First-principles data

1. Ti3Ga2N (P4132), neutral Ga vacancy, 24-atom cell: PBEsol near-Fermi-level density of states (DOS, window half-width ≈ 0.4 eV) 0.830 states/eV per atom
2. Cu7Al (R-3m): LDA calculated band gap E_g 0.00 eV
3. TiNbAl2 (P4/mmm), neutral Al vacancy, 32-atom cell: PBEsol near-Fermi-level density of states (DOS, window half-width ≈ 0.4 eV) 0.655 states/eV per atom
4. CuPt2Ti3 (P4/mmm): r2SCAN+SOC calculated band gap E_g 0.00 eV